According to WC, TiCrO$_4$ (space group Pmn2$_1$, #31) has a magnetization M of 0.3 μ_B/atom.
At the PBE+D3(BJ) level, a nanosheet of 1T-PtSSe (2 layers) (remark: doubtful) shows a VBM depth below vacuum of 5.7 eV.